Sc3HfC2Sb2 in P3m1, Lu substituting for Sc (site 2 of 3), 1 in 12
functional: DFT (PBEsol)
density of electronic states g(E) within roughly 0.4 eV on either side of the Fermi level: 0.420 states/eV per atom

Ag₃Cu₅ in P4mm, Ag-site Ni (site 2 of 3), 1 out of 12
functional: DFT (PBEsol)
density of electronic states g(E) within roughly 0.4 eV on either side of the Fermi level: 0.316 states/eV per atom

CaCuGe₂Pt in I4̄m2
functional: mBEEF
density of electronic states g(E) within roughly 0.4 eV on either side of the Fermi level: 0.423 states/eV per atom

CoFe₂Pt₃ in P4/mmm, Pt-site Pd (site 3 of 4), 8.33% Pd doping
functional: DFT (PBEsol)
density of electronic states g(E) within roughly 0.4 eV on either side of the Fermi level: 0.915 states/eV per atom
spin polarization near the Fermi level: -43.80 %
net spin magnetization integrated over the cell: 34.76 μ_B
largest atomic spin magnetic moment: 2.922 μ_B

HfRhAl in Pnma
functional: optPBE-vdW
density of electronic states g(E) within roughly 0.4 eV on either side of the Fermi level: 0.504 states/eV per atom

NbIr in P4/mmm, Lu substituting for Nb, 6.25% Lu
functional: DFT (PBEsol)
density of electronic states g(E) within roughly 0.4 eV on either side of the Fermi level: 0.827 states/eV per atom

Ca₃Zn₄ in C2/m, Zn-site Li (8-fold site), 1 out of 20
functional: SG4
density of electronic states g(E) within roughly 0.4 eV on either side of the Fermi level: 0.692 states/eV per atom

Al₂Ni₄ScTi in Amm2
functional: rMS-RPBEl
density of electronic states g(E) within roughly 0.4 eV on either side of the Fermi level: 0.710 states/eV per atom

AgBiLa₂ in P4/mmm
functional: HSEsol
density of electronic states g(E) within roughly 0.4 eV on either side of the Fermi level: 0.709 states/eV per atom

AlB2-type yttrium diboride in P6/mmm
functional: r2SCAN meta-GGA
density of electronic states g(E) within roughly 0.4 eV on either side of the Fermi level: 0.298 states/eV per atom

Mo₈NbW₃ in Cmmm, Mo-site vanadium (next to 6 Mo and 2 Nb), 12.5% V doping
functional: optB88-vdW
density of electronic states g(E) within roughly 0.4 eV on either side of the Fermi level: 0.567 states/eV per atom

SrMo8C9 in R3m, far pair
functional: DFT (PBEsol)
density of electronic states g(E) within roughly 0.4 eV on either side of the Fermi level: 0.474 states/eV per atom

C₄Hf₃W in C2/m
functional: HISS+SOC
density of electronic states g(E) within roughly 0.4 eV on either side of the Fermi level: 0.148 states/eV per atom

Y2Pt8P in Cm, neutral Pt vacancy (site 2 of 5), 33-atom cell
functional: optB88-vdW
density of electronic states g(E) within roughly 0.4 eV on either side of the Fermi level: 0.478 states/eV per atom

Sc6ZrSe8 in I4/mmm, neutral Zr interstitial, 30-atom cell
functional: r2SCAN meta-GGA
density of electronic states g(E) within roughly 0.4 eV on either side of the Fermi level: 0.493 states/eV per atom

NbSe₂ (niobium(IV) selenide) in P6₃/mmc
functional: r2SCAN+D3(BJ)
density of electronic states g(E) within roughly 0.4 eV on either side of the Fermi level: 0.596 states/eV per atom

CrV₅ in Cmmm, neutral vacant vanadium site (site 1 of 3), supercell of 24 atoms
functional: DFT-LDA
density of electronic states g(E) within roughly 0.4 eV on either side of the Fermi level: 1.444 states/eV per atom

Al₅TaTi₄ in P4/mmm
functional: r2SCAN-L
density of electronic states g(E) within roughly 0.4 eV on either side of the Fermi level: 0.783 states/eV per atom

anticotunnite dimagnesium silicide, Si-site As, 1 out of 16
functional: r2SCAN meta-GGA
density of electronic states g(E) within roughly 0.4 eV on either side of the Fermi level: 0.147 states/eV per atom

SSe₉Sn₃Ta₂ in P3m1, neutral vacant Se site (site 2 of 9), supercell of 45 atoms
functional: r2SCAN+D3(BJ)
density of electronic states g(E) within roughly 0.4 eV on either side of the Fermi level: 0.269 states/eV per atom

CoO₂Pd delafossite
functional: HLE17
density of electronic states g(E) within roughly 0.4 eV on either side of the Fermi level: 0.273 states/eV per atom

SbSeZr in C2/m
functional: r2SCAN meta-GGA
density of electronic states g(E) within roughly 0.4 eV on either side of the Fermi level: 0.209 states/eV per atom

Mg7CdRh4 in C2, middle pair
functional: r2SCAN meta-GGA
density of electronic states g(E) within roughly 0.4 eV on either side of the Fermi level: 0.379 states/eV per atom
defect–defect interaction energy (negative if attractive): 0.007 eV

AgLa₂Ni₄Si₃ in P4̄m2, neutral antisite Si on the Ni sublattice (site 2 of 3), supercell of 30 atoms
functional: r2SCAN meta-GGA
density of electronic states g(E) within roughly 0.4 eV on either side of the Fermi level: 0.587 states/eV per atom